DFT results

Calculations on Co4Mn2Pt3 [C2/m] (-1.2% biaxial strain parallel to (001)) with PBEsol yield a DOS near EF (about ±0.2 eV) of 1.391 states/eV per atom, a spin polarisation in the vicinity of the Fermi level of -9.43 %, a maximum spin magnetic moment on a single atom of 2.877 Bohr magnetons, a strain energy of 2.532 meV per atom and an average in-plane stress (tensile positive) of -2.661 GPa.
Calculations on Ag2Au7In2 [C2/m] (uniaxial [001] strain of -0.5%) with TM yield a DOS near EF (about ±0.4 eV) of 0.312 states/eV per atom.
With PBEsol, we obtain for CoCuFeNi [Pmm2] (-1.5% biaxial strain parallel to (001)) a magnetic moment per atom of 1.18 μB per atom.
Calculations on AgGaSe2 [P3m1] with HSE06 (remark: doubtful: it includes the strain energy of another functional's geometry) yield an E_f of -0.40 eV/atom. Measurements on AgGaSe2 (I-42d) find a formation enthalpy of -239.4 kJ/mol (298 K, EMF).
Calculations on Fe13Ni [Amm2] (under biaxial strain of +1.5% in the (100) plane, other dimensions fixed) with r²SCAN (remark: doubtful: it relaxed to a cell whose proportions differ from the given one's by over 8%) yield a DOS near EF (about ±0.4 eV) of 0.771 states/eV per atom, a spin polarisation in the vicinity of the Fermi level of -65.57 %, a maximum spin magnetic moment on a single atom of 2.958 Bohr magnetons, a strain energy of 6.854 meV per atom and an average in-plane stress (tensile positive) of 5.920 GPa.
With SevenNet-0 (machine-learned potential), we obtain for Y2WMoGe2C [Cm] (remark: without LO-TO splitting) a maximum zone-center phonon frequency (no LO-TO splitting) of 501 cm^-1.
With PBEsol, we obtain for CPbZr3 [Cmcm] (-1.6% biaxial strain parallel to (010)) a volume per atom of 18.9 Å³/atom.
Calculations on CaCd2S3 [C2/m] (same cell size and shape as CaMg2S3) with WC yield a harmonic average of the effective mass of holes over crystal directions of 0.440 m0.
With r²SCAN, we obtain for Al5As4Sb [R-3m] an E_f of -0.21 eV/atom.
Calculations on CNTaW [P3m1] with WC yield a DOS near EF (about ±0.2 eV) of 0.385 states/eV per atom.
With r²SCAN, we obtain for Hf2TiMoO8 [C2/m] a ρ of 7.438 g cm⁻³, a mean nearest-neighbour distance of 1.999 Å, a lattice parameter a of 9.447 Å, a cell length b of 6.284 Å, a unit-cell parameter c of 4.729 Å and an interaxial angle β in the conventional cell of 90.29 °.
With r²SCAN, we obtain for O4SnV [Pmc2_1] (remark: doubtful) a harmonic average of the effective mass of holes over crystal directions of 4.261 m0.
Calculations on C18H12N6NiS4 [P-1] (at 4 GPa) with r2SCAN+D3(BJ) yield a lattice parameter a of 6.897 Å, a cell length b of 8.431 Å, a unit-cell parameter c of 8.817 Å, a ρ of 1.933 g cm⁻³, a mean nearest-neighbour distance of 1.205 Å and a distance from carbon to the closest atom in its first coordination shell of 1.075 Å.
Calculations on NbRh2Ru2W [Imm2] with PBEsol yield a volume per atom of 14.9 Å³/atom.
Calculations on HfMo2O10Ti [P-1] (uniaxial [001] strain of +1.6%) with r2SCAN+rVV10 yield a me* of 1.19 m0.
Calculations on AgAuCs2S2 [Pmma] with HSE06 (remark: doubtful: it includes the strain energy of another functional's geometry) yield a total energy with respect to the P-6m2 configuration with 0% unlike-atom pairs of -0.544 meV per atom.